Calculated properties

We ran PBE+U on tetragonal Ba$_3$O$_7$V$_2$ [I4/mmm] and found that its net moment is 0.00 μB per atom.